SnHfGeSiO₈ (P2, #3) by DFT-PBE → modulus of rigidity (Hill average) 95.12 GPa, Young's modulus E in the Hill approximation 247.8 GPa, highest zone-center phonon frequency of the computed cell 762.5 1/cm, E_mix (ref. SnGe₂SiO₈ and SnHf₂SiO₈, both P2) 36.76 meV per atom, polycrystalline Poisson's ratio ν (Hill average) 0.303, longitudinal sound speed in the polycrystalline material 6.973 km/s
NbVO₅ (Cc, #9) by PET-OMat-S (machine-learned potential) → modulus of rigidity (Hill average) 54.79 GPa, Young's modulus E in the Hill approximation 138.9 GPa
ordered In₀.₅Al₁.₅O₃ (R3, #146) by SevenNet-l3i5 (machine-learned potential) → modulus of rigidity (Hill average) 105.5 GPa, Young's modulus E in the Hill approximation 269.5 GPa, elastic constant C11 380.8 GPa, elastic constant C12 156.8 GPa, elastic constant C13 104.4 GPa, elastic constant C33 333.2 GPa
ordered Ba₀.₅Sr₀.₅Mg (Cm, #8) by PET-MAD-S 1.6 (machine-learned potential) → modulus of rigidity (Hill average) 8.76 GPa, Young's modulus E in the Hill approximation 22.47 GPa, polycrystalline Poisson's ratio ν (Hill average) 0.282, longitudinal sound speed in the polycrystalline material 3.168 km/s, polycrystalline shear wave velocity 1.745 km/s, Debye temperature from elastic wave velocities 170.1 K
WPN (P3m1, #156) by DFT-PBEsol → modulus of rigidity (Hill average) 150.6 GPa, Young's modulus E in the Hill approximation 378.9 GPa, E_mix (ref. WN₂ and WP₂, both P6̄m2) -64.30 meV per atom, polycrystalline Poisson's ratio ν (Hill average) 0.258, longitudinal sound speed in the polycrystalline material 6.655 km/s, polycrystalline shear wave velocity 3.799 km/s
Mn₂V₂O₇ (C2/m, #12) by PET-OMat-S (machine-learned potential) → modulus of rigidity (Hill average) 29.45 GPa, Young's modulus E in the Hill approximation 80.20 GPa, polycrystalline Poisson's ratio ν (Hill average) 0.362, longitudinal sound speed in the polycrystalline material 6.089 km/s, polycrystalline shear wave velocity 2.834 km/s, Debye temperature from elastic wave velocities 400.7 K
InGaS₃ (R3c, #161) by PET-OMAD-S (machine-learned potential) → modulus of rigidity (Hill average) 25.88 GPa, Young's modulus E in the Hill approximation 70.04 GPa, elastic constant C11 137.5 GPa, elastic constant C12 68.69 GPa, elastic constant C13 46.84 GPa, elastic constant C33 120.6 GPa
Na₂BrF (P4/mmm, #123) by DFT-PBE → modulus of rigidity (Hill average) 14.92 GPa, Young's modulus E in the Hill approximation 37.30 GPa, E_mix (ref. NaF and NaBr, both Fm3̄m) 194.3 meV per atom, polycrystalline Poisson's ratio ν (Hill average) 0.250, longitudinal sound speed in the polycrystalline material 4.002 km/s, polycrystalline shear wave velocity 2.309 km/s
BiSbNb₂Cl₁₆ (C2, #5) by MACE-MPA-0+D3(BJ) (machine-learned potential) → modulus of rigidity (Hill average) 4.26 GPa, Young's modulus E in the Hill approximation 11.11 GPa, highest zone-center phonon frequency of the computed cell 393.2 1/cm, E_mix (ref. BiNbCl₈ and SbNbCl₈, both P2) -0.145 meV per atom, polycrystalline Poisson's ratio ν (Hill average) 0.305
Zn5CdSe3Te3 (P31m) by Stillinger-Weber (force field) → modulus of rigidity (Hill average) 29.88 GPa, Young's modulus E in the Hill approximation 78.22 GPa, highest zone-center phonon frequency of the computed cell 309.9 1/cm, E_mix (ref. Cd₂SeTe and Zn₂SeTe, both P3m1) -9.686 meV per atom
Hf₂CN (P4/mmm, #123) by PET-MAD-S 1.6 (machine-learned potential) → modulus of rigidity (Hill average) 166.9 GPa, Young's modulus E in the Hill approximation 401.0 GPa, E_mix (ref. HfN and HfC, both Fm3̄m) -67.58 meV per atom, polycrystalline Poisson's ratio ν (Hill average) 0.201, longitudinal sound speed in the polycrystalline material 5.817 km/s, polycrystalline shear wave velocity 3.558 km/s
Ga₃As₂PO₁₂ (C2, #5) by DFT-PBEsol → modulus of rigidity (Hill average) 22.35 GPa, Young's modulus E in the Hill approximation 55.26 GPa, highest zone-center phonon frequency of the computed cell 1113 1/cm, E_mix (ref. GaPO₄ and GaAsO₄, both P3121) 1.157 meV per atom, polycrystalline Poisson's ratio ν (Hill average) 0.236, longitudinal sound speed in the polycrystalline material 4.043 km/s